Computed values

| crystal | symmetry | theory | E$_{form}$ [eV/atom] |
|---|---|---|---|
| Pt5GaP | P4/mmm | vdW-DF3-opt1 | -0.45 |
| ordered LiBa$_{0.5}$Sr$_{0.5}$Sb | No. 164 | N12 | -0.77 |